Calculated properties

Task: estimate the ωB97M-V/C-PCM//B3LYP-D4 result for water attack on Si(OH)$_3$-OH with Si–O bond rupture under aqueous conditions (+6 explicit H2O, pure H2O, associative) (remark: this method missed its lab check).
Answer: largest free energy barrier at 25 °C measured from the reactants or any preceding minimum 87.0 kJ/mol and log10 k (Eyring, per bond, k in s⁻¹, 25 °C, pure water) -2.5

Task: estimate the rev-vdW-DF2 result for CH$_3$CHOH adsorbed on the (111) face of iridium after preadsorption of 1.9 C5H4CH3 groups per nm² (1.61 nm² of surface per periodic cell) (remark: this method missed its lab check on clean surfaces).
Answer: formation energy relative to CH$_4$(g), H$_2$O(g) and H$_2$(g) 1.30 eV

Q: What does LAK on r2SCAN geometries give for an O atom (bonded to 3 Ga; to 4 Ga without the defect; 2.64 Å from the defect) at an O vacancy with one H 2.8 Å away (charge -1; as H on metal; the missing O was bonded to 3 Ga; the metals nearest to the vacant site are Ga at 1.5 Å, Ga at 1.6 Å, Ga at 2.3 Å, Ga at 2.9 Å and Ga at 3.1 Å) in non-crystalline Ga-Zn oxide of metal composition Ga:Zn = 5:1 (remark: such values missed their lab check; a learned potential made the glass; metals trap two of the electrons)?
A: The NQCC C_Q for ¹⁷O is 3.14 MHz.

Task: estimate the r2SCAN meta-GGA result for sulfur at an interstitial site in RhAl in Pm-3m (lowest-energy site, S coordinated by 2 Al and 4 Rh).
Answer: S LVM energy (lowest of 3 modes, fixed host) 39 meV, intermediate ħω of the three localized S modes in a rigid host lattice 52 meV and ħω_max of the three S modes (fixed host) 62 meV

Task: estimate the r2SCAN on r2SCAN+rVV10 geometries result for reacted AlMe2(OiPr) (split into C5H12AlO (on Ta) and H (on Ta)) on pristine tantalum (110) substrate (surface concentration Γ = 0.81 nm⁻²) (remark: other products may be lower).
Answer: surface work function in the presence of the adsorbate 3.89 eV

Task: estimate the DD-r2SCAN result for gallium-site silicon paired with gallium-site zinc in hexagonal GaN (most favourable atomic arrangement for each defect charge) (remark: not checked against measurements).
Answer: lowest principal value of the force dipole tensor at defect charge q = 0 (positive when it dilates the crystal) -5.4 eV, intermediate principal elastic dipole component, charge 0 (sign convention: positive = expansive) -5.1 eV and largest eigenvalue of the defect force-dipole tensor at charge 0 (positive when the defect expands the lattice) -4.2 eV

Task: estimate the RPBE result for Re transport along the (10-11)/[1-210] symmetric tilt grain boundary in hexagonal close-packed Ru (remark: the same calculation in r2SCAN missed its lab check).
Answer: E$_{segr}$ vs the solute in its ground-state site in bulk Ru (<0 = bound) -0.06 eV

Task: estimate the PBEsol on r2SCAN geometries result for vanadium at an interstitial site in TiAlN$_2$ in I4$_1$/amd (atomically ordered alloy) (remark: not checked against measurements; a lower, disordered structure isn't counted; it pushes an atom of Al off its site).
Answer: E$_{sol}$(V) vs. bulk V 8.07 eV

Q: What does HSE06 hybrid DFT give for an O vacancy (charge +1; the missing O was bonded to 2 In, 1 Ga and 1 Zn; nearest metals Ga at 1.6 Å, In at 2.2 Å, In at 2.3 Å, Zn at 2.6 Å and Ga at 3.2 Å) in a-In–Ga–Zn–O with cation ratio In:Ga:Zn = 3:1:1 (remark: not checked against measurements; a learned potential made the glass; the structure isn't a minimum in HSE06; it may ionize in a larger cell)?
A: The energy with respect to the mean of the two adjacent charge states (positive means this state is never stable) is 1.06 eV.

Task: estimate the r2SCAN+rVV10 result for the band of the bend of CH bonded to two C and Ir (the 2nd highest in wavenumber of 8 such; 2 modes per cell) at the reacting site after the step O-H* + Ir(EtCp)(cod) → O-Ir(cod)* + EtCpH (cod = 1,5-cyclooctadiene) on hydroxylated α-cristobalite SiO$_2$(101) (single silanols, 4.9 OH/nm²) (cell covering 1.6 square nanometres) (remark: such values missed their lab check in r2SCAN+rVV10; the product may have lower forms).
Answer: mean harmonic wavenumber weighted by IR intensity 1380 cm⁻¹

Task: estimate the rev-vdW-DF2//r2SCAN+rVV10 result for the reaction Zr* + 4 F* + 3 CH3COOH(g) → Zr vacancy + ZrF(CH3COO)3(g) + 3 HF(g) at a top Zr atom (originally bonded to 6 F; already out on the surface, 6.4 Å from its lattice site) on fluorinated m-ZrO$_2$(-111), F areal density 18.0 × 10¹⁴ cm⁻² (after surface restructuring, in a cell of 1.33 nm²) (remark: r2SCAN+rVV10 missed its lab check on which materials etch; the surface has many rebuilt forms, and lower ones may exist; the surface is metastable, as it has a lower form).
Answer: overall reaction energy per atom removed 2.44 eV

Q: What does DD-PBE0 on HSE06 geometries give for vanadium at an interstitial site in zincblende SiGe in F-43m (ordered alloy, paramagnetic S = 1/2 centre, net charge 0, ~C3v) (remark: the ground state is unsure)?
A: The integrated spin density summed over all Ge sites is 0.13 electrons, the integrated spin density summed over all Si sites is -0.03 electrons and the integrated spin density summed over all V sites is 0.90 electrons.

Task: estimate the ωB97M-V//ωB97X-D3(BJ) result for the gas-phase conversion of MoBr$_4$ to MoBr$_3$Cl via protonolysis by HCl with release of HBr (remark: this method missed its lab check on transition metals' reaction enthalpies).
Answer: enthalpy of reaction at 298 K 5.7 kJ/mol, ΔG of reaction at 100 °C and 1 bar -0.2 kJ/mol, ΔG of reaction at 200 °C and 1 bar -2.0 kJ/mol, ΔG of reaction at 300 °C and 1 bar -3.8 kJ/mol and ΔG of reaction at 400 °C and 1 bar -5.6 kJ/mol

Task: estimate the r2SCAN+rVV10 result for the reaction Si-C + HCl → Si-Cl + H-C of one molecule with one Si-C bond in a-SiOC (9 at.% C, H-free, Si$_{42}$C$_{10}$O$_{64}$ supercell) (for a representative 1.89 Å bond between the Si under attack (bound to 3 O, 1 C) and the leaving-group C (bound to 4 Si, at 107°, 114° and 117° to the bond)) (remark: this method missed its lab check on reaction energies; the glass is a bond-switching model).
Answer: reaction Gibbs energy at 25 °C and 1 bar partial pressure of each gas 2.41 eV, reaction Gibbs energy at 400 °C and 1 bar partial pressure of each gas 3.03 eV and reaction Gibbs energy at 900 °C and 1 bar partial pressure of each gas 3.84 eV

Task: estimate the HSE06//r2SCAN+rVV10 result for the reaction O(g) → O(surface) on H-terminated Ge(110) (one H per top Ge) with 26.5 O per nm² adsorbed (simulation cell with a 1.36 nm² cross-section parallel to the surface) (remark: r2SCAN+rVV10 missed its lab check on metals; a rebuilt layer, which a real surface needn't reach).
Answer: mean energy change of the reaction on going from zero to this coverage -5.18 eV

Q: What does DD-PBE0 on HSE06 geometries give for Tc on Ti's site in tetragonal SrTiO3 in I4/mcm (charge -1, spin 1, about C2h symmetry, nucleus: Ti with 6 O at 1.87 to 2.00 Å, 3.88 Å from the atom with the most spin, mean of 2 alike) (remark: hardly checked against measurements for such a metal; some of the distortion may be the host's own)?
A: The isotropic hyperfine parameter a for ⁴⁷Ti is -0.32 MHz and the ⁴⁷Ti anisotropic hyperfine coupling b (A∥ = a + 2b) is -0.54 MHz.

Task: estimate the LAK on r2SCAN geometries result for a Zn atom (neighbours O at 1.96 and 2.01 Å; H at 1.63 Å; nearest metal Zn at 2.64 Å; 1.63 Å from the defect) at an O vacancy with one H 2.1 Å away (charge 0; as H on metal; the missing O was bonded to 1 In, 1 Ga and 2 Zn; the metals nearest to the vacant site are Zn at 1.6 Å, Zn at 1.9 Å, In at 2.2 Å, Ga at 3.0 Å and Ga at 3.5 Å) in a-In–Ga–Zn–O with cation ratio In:Ga:Zn = 1:1:2 (remark: not checked against measurements; a learned potential made the glass; it may ionize in a larger cell; the isotropic part lacks core polarization; this form is never the stable one in HSE06).
Answer: isotropic value of the ⁶⁷Zn hyperfine A tensor 170 MHz, smallest-magnitude principal value of the ⁶⁷Zn hyperfine tensor 157 MHz, principal ⁶⁷Zn hyperfine coupling constant of intermediate magnitude 157 MHz and largest-magnitude principal value of the ⁶⁷Zn hyperfine tensor 195 MHz

Task: estimate the RPBE//r2SCAN+rVV10 result for the etch step (*Si)2(*SiF)SiF + F2(g) → (*Si)2SiF2 + *SiF2 (F2 breaking the Si-Si dimer bond; doped with As; As in place of a subsurface Si, two bonds from the site) on (2×1) Si(100) with one fluorine atom chemisorbed on each atom of the surface dimers (computational cell spanning 1.18 nm² in the surface plane) (remark: not checked against measurements; a state is metallic, and so sensitive to the k-mesh; for very heavy doping, and the dopant's effect is uncertain by about 0.1 eV).
Answer: reaction energy from separated reactants to product -7.14 eV

Task: estimate the binary-encounter-Bethe (BEB) theory on G0W0 levels//ωB97X-D3(BJ) result for gaseous Y(NMe2)3 (name: tris(dimethylamido)yttrium) (remark: not checked against measurements).
Answer: total ionisation cross section σ$_{ion}$ for 50 eV electrons 30.8 Å², total ionisation cross section σ$_{ion}$ for 70 eV electrons 32.3 Å², total ionisation cross section σ$_{ion}$ for 100 eV electrons 31.2 Å², total ionisation cross section σ$_{ion}$ for 200 eV electrons 24.5 Å², total ionisation cross section σ$_{ion}$ for 500 eV electrons 14.3 Å² and total ionisation cross section σ$_{ion}$ for 1000 eV electrons 8.60 Å²

Q: What does PBEsol ΔSCF on r2SCAN+rVV10 geometries give for an F atom (bonded to Cl, and to Ti of the surface; one of 2 alike) of intact adsorbed ClF3 on bare, unpassivated (101) surface of the anatase polymorph of TiO$_2$ (surface concentration Γ = 0.86 nm⁻²) (remark: its lab check passed, but had no case like this; at best metastable, as a reacted form is lower; less sure, as electrons probably drifted into a level that the hole pulls down)?
A: The F 1s binding energy (referenced to the vacuum level of the adsorbate-free surface, calibrated to one measured line) is 690.48 eV.

Q: What does harmonic transition-state theory on RPBE//rev-vdW-DF2 give for the reaction MoCp2Cl* → MoCp2* + Cl* on Mo(110) (remark: an adsorbate's ring lies on the surface, and has nearly left its metal)?
A: The decadic logarithm of the forward rate coefficient in s⁻¹ at 200 °C is 12.1, the decadic logarithm of the forward rate coefficient in s⁻¹ at 300 °C is 12.2 and the log10 of the site-normalized backward rate constant in s⁻¹ at unit coverages, 300 °C is 5.7.

Q: What does DD-PBE0 on HSE06 geometries give for hafnium-site tantalum paired with nitrogen at an interstitial site in m-HfO$_2$ (q = -3, S = 1/2, approximately C1 symmetry)?
A: The integrated spin density summed over all Hf sites is 0.10 electrons, the integrated spin density summed over all N sites is 0.03 electrons, the integrated spin density summed over all O sites is 0.21 electrons and the integrated spin density summed over all Ta sites is 0.65 electrons.

Task: estimate the ωB97M-V/SMD//B3LYP-D4 with no outer waters result for [Bi(C$_3$H$_4$N$_2$)$_2$(H$_2$O)$_6$]³⁺ dissolved in water (dodecahedral, singlet, ligand bound by 2 ring N, protonated at ring N ×2; ligand, in any protonation state: imidazole).
Answer: Bi-N(ring) bond order (Wiberg) 0.45, lowest Bi–OH2 Wiberg bond index 0.14 and maximum bismuth–water bond order (Wiberg) 0.23

Task: estimate the rev-vdW-DF2 with HSE06 band edges result for interstitial Ni in zinc-blende ZnS in F-43m (with the pure elements as reservoirs) (remark: a lower state may be missing; not checked against measurements).
Answer: defect formation energy at mid-gap 2.06 eV and most stable charge state with the Fermi level at midgap 0.00 e

Q: What does r2SCAN with half a core hole give for an O atom (neighbours Zn at 2.00 Å (which has 4 O), Zn at 2.09 Å (4 O), In at 2.11 Å (5 O), In at 2.20 Å (6 O)) in a-In–Ga–Zn–O with cation ratio In:Ga:Zn = 1:1:4 (melt-quench model no. 6, without defects, 1 eV smearing, energy calibration from the experimental ZnO peak position) (remark: such values missed their lab check; a learned potential made the glass)?
A: The oxygen K-edge XAS onset (0.25 Mb cross-section threshold) is 531.60 eV, the centroid energy of the O K-edge absorption spectrum between 528 and 548 eV is 538.54 eV, the position of the 1st of 4 absorption peaks at the O K edge is 533.3 eV, the O K-edge XAS peak position (peak 2 of 4) is 535.7 eV, the O K-edge XANES peak position (peak 3 of 4) is 538.2 eV and the O K-edge XAS peak position (4th of 4 peaks) is 540.3 eV.

Q: What does RPBE//rev-vdW-DF2 give for SiHCl$_3$(ad) → SiHCl$_2$(ad) + Cl(ad) on Ni/Si-terminated NiSi(111) precovered with 7.8 × 10¹⁴ Ni atoms/cm² (1.16 nm² of surface per periodic cell) (remark: an adsorbed state may be short-lived; it may split as it lands; only an estimate, as no saddle converged)?
A: The intrinsic activation energy of the surface step, from the adsorbed reactant is 0.23 eV.

Q: What does RPBE//rev-vdW-DF2 give for the splitting of surface-bound WCl$_5$ into adsorbed WCl$_4$ and one chlorine adatom on the silicon-terminated (112) face of tetragonal WSi$_2$ precovered with 7.2 hydrogen atoms per square nanometer (1.24 nm² of surface per periodic cell) (remark: the layer rearranges into a higher form than its reference, and a lower one may exist; the surface itself rearranges)?
A: The intrinsic activation energy of the surface step, from the adsorbed reactant is 0.59 eV.

Q: What does rev-vdW-DF2 give for IrCl₃* on Si-terminated IrSi(011) (b < a < c) at a preadsorbed Ir coverage of 19.1 nm⁻² (surface cell area 1.57 nm²) (remark: this method missed its lab check on clean surfaces; the surface itself rearranges; an adsorbed state may be short-lived; it may split as it lands)?
A: The adsorption energy (negative values indicate binding) is -6.12 eV.

Task: estimate the DD-r2SCAN result for oxygen-site nitrogen paired with lanthanum-site silicon in hexagonal La$_2$O$_3$ in P-3m1 (most favourable atomic arrangement for each defect charge) (remark: not checked against measurements).
Answer: relaxation volume in charge state 0 -3.1 Å^3, biaxial strain coefficient of the formation energy, (001) plane, tensile strain positive, charge state q = 0 239 meV/%, strain sensitivity of the defect formation energy under [100] uniaxial tensile stress, signed minimum over orientations (q = 0) 41 meV/% and maximum ∂E$_{form}$/∂ε over orientations, uniaxial tension along [100] with lateral relaxation, charge state 0 49 meV/%

Task: estimate the optB88-vdW//rev-vdW-DF2 result for the reaction AlH2(dmap)* → AlH(dmap)* + H* on Al/Cu-terminated θ-CuAl2(101) (dmap: 1-dimethylamino-2-propoxide) (remark: the same calculation in rev-vdW-DF2 missed its lab check; the path may not begin at the reactant's pose).
Answer: apparent activation barrier, referenced to the gas-phase reactant -1.46 eV

Q: What does HSE06 on r2SCAN geometries give for heavily doped InGaZnO$_4$ (R3m) in which 1.4×10²¹ lanthanum atoms per cm³ replace 11.1% of the zinc atoms (Ga and Zn ordered into separate layers, periodic impurities in the neutral charge state, lattice vectors from r2SCAN before doping, SOC off) (remark: this method missed its lab check)?
A: The Fermi level relative to the valence band maximum is 4.392 eV, the blue shift of the absorption edge is 1.409 eV, the m*$_e$,opt is 0.448 m0 and the bare plasma energy is 2.05 eV.

Task: estimate the r2SCAN meta-GGA result for In impurity at the Σ7 (321)[-111] symmetric tilt grain boundary of face-centered cubic Cu (Cu substitutional site, 1.1 Å off the boundary plane, 1 solute/0.96 nm²) (remark: this method missed its lab check).
Answer: E$_{seg}$ relative to a substitutional site in bulk Cu (negative if bound) -0.45 eV